Calculated properties

At the LAK on r²SCAN geometries level, an H atom (of a hydroxyl; nearest O at 0.974 and 2.29 Å; its O has Ga at 1.92 Å (which has 4 O), Zn at 1.96 Å (4 O), Zn at 2.39 Å (5 O)) at interstitial H (charge +1; as a hydroxyl; nearest metals Zn at 2.3 Å, Ga at 2.4 Å, Zn at 2.8 Å, Zn at 2.9 Å and Zn at 3.1 Å) in a-InGaZnO4 at a low density of 5.53 g/cm³ (remark: such values missed their lab check, which had only other elements; a learned potential made the glass) shows a ²H C_Q of 0.273 MHz and an asymmetry η_Q of the quadrupole coupling tensor of 0.07.

According to LDA, Al-substituted rutile TiO2 (8-f.u. supercell, 2 Al_Ti, 1 oxygen vacancy) (lowest arrangement found, (101) film strained 50% of the way to the lattice of IrO2, space group P1, the ideal rutile cell's axes, single domain at 0 K and fixed strain) (remark: the same calculation in r2SCAN+rVV10 missed its lab check; undoped rutile TiO2 comes out much too soft) has an out-of-plane differential permittivity averaged over fields from −1 to +1 MV/cm of 58.7, a field-induced polarization perpendicular to the film at 1 MV/cm, for the stiffer field polarity of 5.03 μC/cm2 and an out-of-plane energy storage density at 1 MV/cm (stiffer polarity) of 2.47 J/cm³.